Compound & Case & Theory & Remark & per-cell gain in infrared absorption intensity, given as that of one equally tall line [km/mol] \\
\hline
OH-terminated α-cristobalite SiO$_{2}$(101) with 4.9 single Si-OH groups per nm² & gain peak (mostly the O-H stretch of OH bonded to Si) in the infrared difference spectrum (after less before, reacting groups only, field normal to the surface, 20 cm-1 line width) of the step O-Ru(C5H5)* + H2O → O-Ru(OH)* + CpH (earlier: RuCp2 binds at O-H and loses Cp as CpH), 1.6 nm² cell & r2SCAN+rVV10 & not checked against measurements; the product may have lower forms & 14 \\